KBiSe2 (R-3m) by DFT-r2SCAN -> ρ 5.51 g cm⁻³, decomposition energy ΔEd (compound minus competing phases) -59 meV atom⁻¹, cohesion energy 2.97 eV per atom